Calculated properties

According to PBEsol (partly with r2SCAN force constants) + T-matrix and Boltzmann transport, a Fe atom occupying a C lattice site in 4H-carborundum (polytype 4H, Fe relaxed away from the quasi-cubic C position, defect charge +2, 2 unpaired electrons, 1×10²⁰ defects per cm³, phonon scattering by carriers excluded) (remark: the same calculation in r2SCAN missed its lab check on dopants that give free carriers; the defect's scattering is probably a little low; leaves out scattering by the defect's spin or reorientation; from a small supercell, whose images affect the defect strongly; rough, as it relaxed to another structure than r2SCAN's; that move may be an artifact of one k-point; sensitive to a small gap between the defect's levels) has an average phonon-defect relaxation rate 1/τ at 2 THz, force-constant change only of 1.5 ns⁻¹, an average phonon-defect relaxation rate 1/τ at 3 THz, force-constant change only of 14 ns⁻¹, an average phonon-defect relaxation rate 1/τ at 4 THz, force-constant change only of 180 ns⁻¹, an average phonon-defect relaxation rate 1/τ at 6 THz, force-constant change only of 160 ns⁻¹, an average phonon-defect relaxation rate 1/τ at 8 THz, force-constant change only of 180 ns⁻¹ and an average phonon-defect relaxation rate 1/τ at 12 THz, force-constant change only of 170 ns⁻¹.